Simulation summary

trigonal niobium digermanide (NbGe$_{2}$) (space group P3$_{2}$12, no. 153), vanadium substitutional on Nb, 1 out of 9 by DFT (PBEsol) → density of states within about 0.4 eV of the Fermi level 0.375 states/eV per atom
Ti6PdSb (space group Pm-3) by r2SCAN meta-GGA → lattice constant a 5.120 Å, density 6.375 g/cm³, mean distance to the nearest neighbour 2.568 Å, mean distance from Ti to its 14 nearest neighbours 2.976 Å